First-principles data

crystal, space group, functional, result
SrMgPaN3, P21/m, r2SCAN, electron density-of-states effective mass 5.3 m_0; Nc at room temperature 3.1e+20 cm^-3; CB1–CB2 separation 0.00 eV; hole effective mass mp* 2.1 m_0; DOS effective mass m*_DOS (holes) 6.8 m_0; NV (300 K) 4.5e+20 cm^-3
Mg3Pt2Cu, Cmmm, r2SCAN, imaginary dielectric function ε2 (interband only) at 0.5 eV 95; imaginary dielectric function ε2 (interband only) at 0.75 eV 67; imaginary dielectric function ε2 (interband only) at 1 eV 28; imaginary dielectric function ε2 (interband only) at 1.25 eV 17; imaginary dielectric function ε2 (interband only) at 1.5 eV 14; imaginary dielectric function ε2 (interband only) at 2 eV 11
Mo₄Rh₅Zn, P4/mmm, r2SCAN, width of the hyperbolic region 0.00 eV; absorptive part ε2 of the interband dielectric function averaged from 800 to 2500 nm 42
ScIrZn₂, I4/mmm, r2SCAN, volume 15.1 Å³ per atom
Y₄Ag₃Ga, R-3m, r2SCAN, imaginary dielectric function ε2 (interband only) at 3 eV 11; imaginary dielectric function ε2 (interband only) at 5 eV 4.7
CePtSn, Pnma, r2SCAN, σ_abs/V for a small spherical nanoparticle in water at λ = 400–700 nm 16 μm²/μm³; σ_abs/V for a small spherical nanoparticle in water at λ = 700–1350 nm 5.7 μm²/μm³
La2Pt3Zn, Fmmm, r2SCAN, σ_abs/V for a small spherical nanoparticle in water at λ = 400–700 nm 14 μm²/μm³; σ_abs/V for a small spherical nanoparticle in water at λ = 700–1350 nm 7.6 μm²/μm³
Pb₂MgCl₆, P4₂/mnm, r²SCAN shifted to the HSE06 gap+SOC, long-wavelength refractive index 1.96; electronic part of the relative permittivity (εel) 3.85; refractive index at 589 nm 2.03; static electronic birefringence 0.052; Δn at 589 nm 0.054; Abbe number (νd) 18
SrCu₃Al₅, Cmcm, r2SCAN, width of the hyperbolic region 0.00 eV; absorptive part ε2 of the interband dielectric function averaged from 800 to 2500 nm 40
CaMgAg6, Pmm2, r2SCAN, 450 nm reflectance 74 %; 550 nm reflectance 84 %; 633 nm reflectance 86 %; 650 nm reflectance 87 %
RbKF₂, R-3m, r2SCAN, conduction-band effective mass parallel to the ab plane 0.51 m_0; me* along c 0.53 m_0
AgInCl₅, C2/c, r²SCAN+rVV10 shifted to the HSE06 gap, long-wavelength refractive index 2.09; electronic part of the relative permittivity (εel) 4.35; refractive index at 589 nm 2.47; static electronic birefringence 0.441; Δn at 589 nm 0.789; direct absorption onset at α = 1 μm⁻¹ 1.63 eV
TiPd₁₂In₃, P4/mmm, r2SCAN, 450 nm reflectance 59 %; 550 nm reflectance 67 %; 633 nm reflectance 69 %; 650 nm reflectance 69 %
CrFe₂Ir, I4/mmm, r2SCAN, 450 nm reflectance 62 %; 550 nm reflectance 56 %; 633 nm reflectance 58 %; 650 nm reflectance 58 %
Hf₂AuC, R-3m, r2SCAN, Hf 5d PDOS per atom integrated over occupied states 2.9; band center ε_5d − EF of occupied Hf states -2.88 eV; Au 5d PDOS per atom integrated over occupied states 9.6; band center ε_5d − EF of occupied Au states -4.71 eV; C 2p PDOS per atom integrated over occupied states 3.4; band center ε_2p − EF of occupied C states -3.43 eV
TiNbFeCo, F-43m, r²SCAN+SOC, magnetization due to electron spin 0.38 T